Simulation summary

r²SCAN gives MgCa3Ba4Na2B6N12 in C2/m a theoretical density of 3.85 g/cm³, an E_compound − E_competing phases of 34 meV per atom and a cohesive energy (E_coh) of 5.20 eV per atom. GGA-PBEsol gives Zr6Bi2O15 in P-1 a theoretical density of 6.77 g/cm³ and an E_compound − E_competing phases of 26 meV per atom. HSE predicts that GaAuTe2 in Pmc2_1 has a theoretical density of 7.19 g/cm³ and an E_compound − E_competing phases of 31 meV per atom. r²SCAN predicts that NaAlO2 in P41212 has a theoretical density of 2.74 g/cm³, an E_compound − E_competing phases of -102 meV per atom and a cohesive energy (E_coh) of 5.40 eV per atom. In the lab, NaAlO2 (orthorhombic, Pna21) shows a density of 2.754 g/cm³.